Simulation summary

PBEsol gives the B6 Nb2 Y1 (101̄0) surface (space group P6/mmm, hexagonal) (9.4 Å slab) an average DOS within approximately ±0.2 eV of the Fermi level of 0.352 states/eV per atom.

HSE06 gives the (10-10) surface of Sc6ZnTe2 (space group P-62m) (6.7 Å film) (remark: doubtful: it includes the strain energy of another functional's geometry) a surface energy σ of 0.88 J m⁻².

r2SCAN predicts that a neutral Sn antisite on the Pd site (site 1 of 4) in Au1 Pd9 Sn2 (space group P4/mmm, tetragonal) (calculated in a cell of 24 atoms) has an average displacement of first-nearest-neighbor atoms away from the defect site of 0.001 Å and a greatest distance moved by any host atom of 0.009 Å.

r2SCAN gives a neutral Al monovacancy in Al2 Rh1 Zr6 (space group P6̄2m, hexagonal) (relative to the pure elements, supercell of 27 atoms) (remark: doubtful) a formation enthalpy of 2.94 eV.

TASK predicts that the Ag1 Cu1 O2 (001) surface (space group P2₁/c, monoclinic) (12.0 Å slab) has a work function φ of 5.17 eV.

PBEsol gives the Rh5 V4 (100) surface (space group I4/mmm, tetragonal) (8.0 Å slab) a surface energy σ of 2.84 J m⁻².

r²SCAN+D3(BJ)-ATM gives Mg3Rh3Ge (space group R-3m) an average DOS within approximately ±0.4 eV of the Fermi level of 0.203 states/eV per atom.

r²SCAN+rVV10 predicts that the (100) surface of Hf2Ni2Sn (space group P42/mnm) (10.5 Å film) has an average DOS within approximately ±0.4 eV of the Fermi level of 0.618 states/eV per atom.

r²SCAN+SOC gives Ni substituting for In in InN (space group F-43m) (12.5% Ni) a net magnetic moment of the simulation cell (spin only) of 2.994 μB, a maximum atom-resolved spin moment of 1.776 μB and a largest orbital moment magnitude on any atom of 0.098 μB.

r2SCAN gives the Hf2 Si2 Ta1 Zr1 (110) surface (space group Fmm2, orthorhombic) (4.5 Å slab) an average DOS within approximately ±0.2 eV of the Fermi level of 0.894 states/eV per atom.

r²SCAN+D3(BJ) predicts that a neutral Ca antisite on the Au site in Au3 Ca3 Mg2 (space group P3̄1m, trigonal) (calculated in a cell of 48 atoms) has an average DOS within approximately ±0.4 eV of the Fermi level of 0.513 states/eV per atom.

r²SCAN+rVV10 gives a neutral Mo antisite on the W site in Mo2 Se2 Te4 W1 (space group P6̄m2, hexagonal) (relative to the pure elements, supercell of 36 atoms) a formation enthalpy of -0.48 eV.